First-principles data

Within r²SCAN+rVV10, La$_{4}$GeAsN (Cmcm) is found to have a N 2p contribution to N(E$_{F}$) in states per eV per N atom of 0.074.
SnGa$_{12}$Zn$_{6}$ (R$\bar{3}$m) was studied in r²SCAN, where its Zn 3d contribution to N(E$_{F}$) in states per eV per Zn atom equals 0.014, its Ga 4s contribution to N(E$_{F}$) in states per eV per Ga atom equals 0.091, its Ga 4p contribution to N(E$_{F}$) in states per eV per Ga atom equals 0.35, its Sn 5s contribution to N(E$_{F}$) in states per eV per Sn atom equals 0.066 and its Sn 5p contribution to N(E$_{F}$) in states per eV per Sn atom equals 0.33.
Co$_{6}$Ti$_{5}$Zr (Cmmm) was studied in r²SCAN, where its Zr 4d contribution to N(E$_{F}$) in states per eV per Zr atom equals 0.66, its Ti 3d contribution to N(E$_{F}$) in states per eV per Ti atom equals 0.76 and its Co 3d contribution to N(E$_{F}$) in states per eV per Co atom equals 0.20.
Within r²SCAN, AlCaGe (P6$_{3}$/mmc) is found to have a Ca 3d contribution to N(E$_{F}$) in states per eV per Ca atom of 0.28, an Al 3p contribution to N(E$_{F}$) in states per eV per Al atom of 0.14, a Ge 4s contribution to N(E$_{F}$) in states per eV per Ge atom of 0.019 and a Ge 4p contribution to N(E$_{F}$) in states per eV per Ge atom of 0.084.